With LAK + Landauer transport, we obtain for Cl at the Σ = 5 (310)[001] symmetric tilt grain boundary in bcc Mo (on Mo sites, solute coverage 3.19 atoms/nm²) (remark: the same calculation in r2SCAN missed its lab check on pure metals' clean boundaries; may not be converged) a RA_doped − RA_clean of 0.242 fΩ m², a resistance–area product (RA) of 0.945 fΩ m², an average probability of electron reflection of 52.8 % and a G/A (Landauer) of 0.5588 ×10¹⁵ S/m².

Calculations on H guest atoms at the symmetric (10-12)[1-210] tilt boundary of hcp Ru (solute in interstitial positions, 5.84 per nm² of boundary area) with LAK + Landauer transport (remark: the same calculation in r2SCAN missed its lab check on pure metals' clean boundaries) yield a RA_doped − RA_clean of 0.003 fΩ m², a resistance–area product (RA) of 0.552 fΩ m², an average probability of electron reflection of 49.1 % and a G/A (Landauer) of 0.8892 ×10¹⁵ S/m².